DFT results

Calculations on PdAu (R-3m) (+0.75% biaxial strain in the (0001) plane) with SevenNet-l3i5 (machine-learned potential) yield a ΔE vs. the undeformed cell of 1.145 meV/atom and an average in-plane normal stress (+ tensile, − compressive) of 1.449 GPa.

In experiments on TiO2 (phase not stated), the refractive index is 2.586. In experiments on TiO2 (rutile, P42/mnm), the electronic permittivity is 7.37 (weighted mean over directions) and the size of the birefringence is 0.275 (at 589 nm). Calculations on cubic titanium dioxide (Fd-3m) with PBEsol yield an average high-frequency dielectric constant of 3.226, a polarization-averaged long-wavelength refractive index of 1.796 and a double refraction (n_e − n_o) of 0.000.

Calculations on monoclinic Al6NbTi (C2/m) (under biaxial strain of -3.6% in the (100) plane) with PET-MAD-S 1.6 (machine-learned potential) yield a volume of 15 A^3/atom.

With PBE, we obtain for orthorhombic ZrHf2SiO8 (Pmm2) (remark: doubtful: it includes the strain energy of another functional's geometry) a ΔH_f of -3.0 eV per atom.